DFT results

[r2SCAN+rVV10] Ni3P(100) [I-4]/PtGeSe(010) [Pca21]: shortest nearest-neighbour distance across the interface = 2.19 angstrom, interface dipole potential step ΔV = -0.37 eV
[r2SCAN+rVV10 with HSE06 band edges] PrCd(100) [Pm-3m] on a CuPN2(101) [I-42d] substrate (remark: this method failed a lab check: a barrier's change between two metals on one substrate; 4f levels left out): Schottky barrier Φ_n = 1.54 eV, Schottky barrier Φ_p = 1.75 eV